First-principles data

Q: What does vdW-DF-cx give for PbAs (space group P63/mmc) (remark: doubtful: it includes the strain energy of another functional's geometry)?
A: The formation energy is 0.09 eV/atom.